Computed values

Formula & Space group & Case & Theory & Density of states N(E) averaged over approximately E$_{F}$ ± 0.4 eV [states/eV per atom] \\
\hline
tetragonal CaPt$_{2}$AlGe & P4/nmm & Al-site Pb (PbAl), 25% Pb doping & HSE12 & 0.403 \\
tetragonal WMoAl$_{2}$ & P4mm & neutral Mo-site vacancy (VMo), 32-atom host supercell & DFT-LDA & 0.513 \\